First-principles data

With GGA-PBEsol, we obtain for Zr3N2S (P63/mmc) a volume per atom of 13.5 Å³/atom.